Computed values

IrCu, (110)-oriented film, about 8 Å thick ({110} on the underlying tetragonal axes) | BEEF-vdW | density of states within about 0.2 eV of the Fermi level 1.130 states/eV per atom
(110) MnCo4Pd surface [P2/m], 8.9 Å film | HSE06 | density of states within about 0.2 eV of the Fermi level 0.274 states/eV per atom | spin polarisation near the Fermi level -21.13 % | largest spin moment on one atom 4.231 μB
Sc2C [P-3m1], (10-10) surface, 14.2 Å film | r2SCAN | density of states within about 0.2 eV of the Fermi level 0.853 states/eV per atom
RuNi2Cu2Al5, (110)-oriented film, about 8 Å thick (on the ordered crystal's own axes), with Ti for the outermost Al | PBEsol | density of states within about 0.2 eV of the Fermi level 0.667 states/eV per atom
RhPt [P4/nmm] | r2SCAN | density of states within about 0.2 eV of the Fermi level 1.462 states/eV per atom | mean Fermi velocity 3.725 10⁵ m/s
(100) Pd7InGe2 surface [I4/mmm], 4.0 Å film | rev-vdW-DF2 | density of states within about 0.2 eV of the Fermi level 0.550 states/eV per atom
(11-20) SrCa2Mg2Ga2 surface [R-3m], 9.7 Å film | PBEsol | density of states within about 0.2 eV of the Fermi level 0.604 states/eV per atom
(001) Zr2Ti2N3 surface [C2/m], 10.2 Å film | r²SCAN+rVV10+SOC | density of states within about 0.2 eV of the Fermi level 0.545 states/eV per atom
Pd2AuGa2 [P4/mbm] | mTASK | density of states within about 0.2 eV of the Fermi level 0.254 states/eV per atom
ScHfCu [P4/nmm] | N12 | density of states within about 0.2 eV of the Fermi level 1.253 states/eV per atom | shear modulus (Hill average) 43.25 GPa | Young's modulus (Hill average) 112.4 GPa | elastic constant C11 158.2 GPa | elastic constant C12 45.35 GPa | elastic constant C13 74.63 GPa
(100) ordered Ge2.5Si1.5C surface [Imm2], 3.6 Å film | PBEsol | density of states within about 0.2 eV of the Fermi level 0.194 states/eV per atom
(100) Pd8As2P surface [C2/m], 6.7 Å film | optB88-vdW | density of states within about 0.2 eV of the Fermi level 0.447 states/eV per atom